According to DFT (r2SCAN), a Ga atom (bonded to 4 O; to 5 O without the defect; 2.34 Å from the defect) at interstitial H (charge -1; as a hydroxyl; nearest metals Ga at 2.3 Å, Zn at 2.6 Å, Ga at 2.7 Å, Zn at 2.9 Å and Zn at 3.3 Å) in amorphous mixed oxide of indium, gallium and zinc in the atomic proportions 1:3:2 (remark: such values missed their lab check; a learned potential made the glass; metals trap two of the electrons, and in HSE06 such forms are almost never as stable as charge +1) has a nuclear quadrupole coupling constant C_Q of ⁷¹Ga of 27.9 MHz and an electric field gradient asymmetry parameter of 0.60.
According to r2SCAN with semicore states, a Ga atom (bonded to 4 O at 1.79 to 1.90 Å) in amorphous mixed oxide of indium, gallium and zinc in the atomic proportions 1:2:1 (defect-free, melt-quenched sample 4) (remark: such values missed their lab check; a learned potential made the glass) has a nuclear quadrupole coupling constant C_Q of ⁷¹Ga of -18.4 MHz.
At the LAK on r2SCAN geometries level, a Ga atom (bonded to 5 O; 3.35 Å from the defect) at interstitial H (charge +1; as a hydroxyl; nearest metals Ga at 2.4 Å, Ga at 2.6 Å, Ga at 2.6 Å, Ga at 3.1 Å and Ga at 3.4 Å) in Ga2O3 in the amorphous phase (remark: such values missed their lab check; a learned potential made the glass; includes a lasting rearrangement of the glass) shows a nuclear quadrupole coupling constant C_Q of ⁷¹Ga of -7.2 MHz.
According to HSE06 on r2SCAN geometries, a Ga atom (bonded to 5 O and 1 H; to 4 O without the defect; 2.14 Å from the defect) at interstitial H (charge -1; as H on metal; nearest metals In at 1.8 Å, Ga at 2.1 Å, Ga at 2.6 Å, Ga at 2.8 Å and Ga at 2.8 Å) in amorphous InGaZnO4 (cooled at 3 K/ps) (remark: such values missed their lab check; a learned potential made the glass; usually not the lowest form at this charge; includes a lasting rearrangement of the glass) has a nuclear quadrupole coupling constant C_Q of ⁷¹Ga of 14.7 MHz.
According to LAK on r2SCAN geometries, a Ga atom (bonded to 5 O; 2.82 Å from the defect) at interstitial H (charge -1; as H on metal; nearest metals Ga at 1.7 Å, Ga at 1.8 Å, Ga at 2.3 Å, Ga at 2.8 Å and In at 3.3 Å) in amorphous In-Ga oxide (In:Ga = 1:5) (remark: such values missed their lab check; a learned potential made the glass; usually not the lowest form at this charge) has a nuclear quadrupole coupling constant C_Q of ⁷¹Ga of -20.0 MHz.
At the LAK on r2SCAN geometries level, a Ga atom (bonded to 4 O; 3.97 Å from the defect) at an O vacancy holding one H (charge +1; as H on metal; the missing O was bonded to 2 In, 1 Ga and 1 Zn; nearest metals In at 2.1 Å, Zn at 2.2 Å, In at 2.2 Å, Ga at 2.5 Å and Zn at 3.0 Å) in amorphous In-Ga-Zn oxide (In:Ga:Zn = 2:1:1) (remark: such values missed their lab check; a learned potential made the glass; the sign means little, as η is near 1) shows a nuclear quadrupole coupling constant C_Q of ⁷¹Ga of 20.2 MHz.
According to HSE06 on r2SCAN geometries, a Ga atom (bonded to 4 O; 3.38 Å from the defect) at an O vacancy holding two H (charge +2; as one H on metal and a hydroxyl; the missing O was bonded to 1 In and 2 Ga; nearest metals Ga at 1.7 Å, Ga at 2.2 Å, In at 2.4 Å, In at 3.2 Å and Ga at 3.4 Å) in In-Ga-O in the amorphous phase (In:Ga at. ratio 3:1) (remark: such values missed their lab check; a learned potential made the glass; includes a lasting rearrangement of the glass) has a nuclear quadrupole coupling constant C_Q of ⁷¹Ga of 23.2 MHz.
At the HSE06 on r2SCAN geometries level, a Ga atom (bonded to 5 O; 3.58 Å from the defect) at interstitial H (charge +1; as a hydroxyl; nearest metals Ga at 2.4 Å, Ga at 2.5 Å, In at 2.6 Å, In at 2.9 Å and In at 3.1 Å) in In-Ga-O in the amorphous phase (In:Ga at. ratio 1:2) (remark: such values missed their lab check; a learned potential made the glass) shows a nuclear quadrupole coupling constant C_Q of ⁷¹Ga of 25.2 MHz.
According to DFT (r2SCAN), a Ga atom (bonded to 5 O; 2.83 Å from the defect) at an O vacancy holding one H (charge -1; as H on metal; the missing O was bonded to 2 Ga and 2 Zn; nearest metals Ga at 1.3 Å, Zn at 1.8 Å, Zn at 2.1 Å, Zn at 3.2 Å and Zn at 3.4 Å) in Ga-Zn-O in the amorphous phase (Ga:Zn at. ratio 1:1) (remark: such values missed their lab check; a learned potential made the glass; metals trap two of the electrons, and in HSE06 such forms are almost never as stable as charge +1) has a nuclear quadrupole coupling constant C_Q of ⁷¹Ga of -21.6 MHz and an electric field gradient asymmetry parameter of 0.30.